- Sc5Fe2Cu (Fmmm): r²SCAN lattice constant a 9.493 Å, lattice constant b 9.504 Å, lattice constant c 13.24 Å
- Sc5GeSe5 (P-1), neutral Ge on the Sc site (site 3 of 3), 33-atom simulation cell: r2SCAN+rVV10 density of states within about 0.4 eV of the Fermi level 0.202 states/eV per atom
- Ag2SiAs2 (I-42d): HSE06 lattice constant a 6.817 Å, lattice constant c 8.909 Å, density 6.316 g/cm³, mean distance to the nearest neighbour 2.460 Å, shortest distance between two atoms 2.355 Å
- Sc4InAlN6 (Pmm2), Sb substituting for N (site 1 of 6), 1 in 24: LDA (remark: doubtful: it includes the strain energy of another functional's geometry) substitution energy 8.15 eV